First-principles data

Within DFT (r2SCAN), an O atom (bonded to 2 In and 1 Ga; 2.75 Å from the defect) at an O vacancy with one H 2.9 Å away (charge -1; as H on metal; the missing O was bonded to 2 In and 2 Ga; the metals nearest to the vacant site are Zn at 0.9 Å, In at 2.2 Å, In at 2.4 Å, Ga at 2.6 Å and Zn at 3.4 Å) in In-Ga-Zn oxide (amorphous, 2:3:1 metal atomic ratio) (remark: not checked against measurements; a learned potential made the glass; metals trap two of the electrons, and in HSE06 such forms are almost never as stable as charge +1; without the cell's charged background, about 0.2 eV higher per unit of positive charge; with the core hole its sign may differ) is found to have an initial-state O 1s binding-energy shift (relative to its element's mean in the defect-free film) of -0.43 eV and an initial-state O 1s binding-energy shift (relative to the same atom without the defect) of 0.10 eV.
Within DFT (r2SCAN), an O atom (bonded to 2 Ga and 2 Zn; 3.39 Å from the defect) at an O vacancy (charge +2; the missing O was bonded to 2 Ga and 1 Zn; nearest metals Ga at 1.9 Å, Ga at 2.1 Å, Zn at 2.5 Å, Ga at 3.4 Å and Ga at 3.5 Å) in a-Ga-Zn-O (cation ratio Ga:Zn = 2:1) (remark: not checked against measurements; a learned potential made the glass; without the cell's charged background, about 0.2 eV higher per unit of positive charge; with the core hole its sign may differ) is found to have an initial-state O 1s binding-energy shift (relative to its element's mean in the defect-free film) of 1.43 eV and an initial-state O 1s binding-energy shift (relative to the same atom without the defect) of 1.09 eV.